Simulation summary

With r²SCAN on HSE06 geometries, we obtain for Ge on La's site next to a vacancy of La in hexagonal La2O3 (P-3m1) (charge -1, spin 1/2, about C1 symmetry, nucleus: La with 7 O at 2.33 to 2.73 Å, 2.59 Å from the atom with the most spin) (remark: this charge is never the stable one; the isotropic part lacks core polarization) an isotropic HFCC for lanthanum-139 of 12.5 MHz and an anisotropic ¹³⁹La hyperfine coupling constant b (A∥ = a + 2b) of 25.8 MHz.